compound	symmetry	theory	log moment slope with log volume	hydrostatic bulk modulus [GPa]
Mn₃NiRh₁₂	No. 123	r2SCAN meta-GGA	1.05	225
iron digermanide	No. 225	r2SCAN meta-GGA	1.97	71.6
Ba₂Cu₃O₄Cl₂	No. 139	r2SCAN meta-GGA	-0.28	38.6
La₆Zn₂N	No. 14	r2SCAN meta-GGA	7.60	32.4
MgCo₃Ru₃P₄	No. 187	r2SCAN meta-GGA	5.56	207
VCo₂Ni₈	No. 12	r2SCAN meta-GGA	1.31	220
Ag2NiPdO4	P2/m	r2SCAN+U	0.02	140
Sr₂MnRh₄As₃	No. 115	r2SCAN meta-GGA	0.42	119